Q: What does DFT-r2SCAN give for V$_{6}$Ga$_{2}$Al in P-1?
A: The field gradient Vzz (Ga) is -6.10 ×10²¹ V/m², the field gradient's asymmetry (Ga) is 0.62, the quadrupole coupling size (Ga) is 25.2 MHz, the highest NQR line (Ga) is 13.4 MHz, the field gradient Vzz (Al) is -1.71 ×10²¹ V/m² and the field gradient's asymmetry (Al) is 0.92.

Task: estimate the DFT-r2SCAN result for AgGa2Sn2 in P4/mbm.
Answer: field gradient Vzz (Ag) 4.74 ×10²¹ V/m², field gradient's asymmetry (Ag) 0.00, field gradient Vzz (Ga) -3.74 ×10²¹ V/m², field gradient's asymmetry (Ga) 0.37, quadrupole coupling size (Ga) 15.5 MHz and highest NQR line (Ga) 7.91 MHz

Q: What does r2SCAN+rVV10 give for CsCuUS$_{3}$ in Cmcm?
A: The field gradient Vzz (Cs) is 7.18 ×10²¹ V/m², the field gradient's asymmetry (Cs) is 0.73, the quadrupole coupling size (Cs) is 0.596 MHz, the highest NQR line (Cs) is 0.120 MHz, the field gradient Vzz (Cu) is 0.78 ×10²¹ V/m² and the field gradient's asymmetry (Cu) is 0.19.

Q: What does DFT-r2SCAN give for Mn$_{3}$NiAl$_{4}$ in Pmmm?
A: The field gradient Vzz (Ni) is 4.64 ×10²¹ V/m², the field gradient's asymmetry (Ni) is 0.16, the quadrupole coupling size (Ni) is 18.2 MHz and the highest NQR line (Ni) is 9.12 MHz.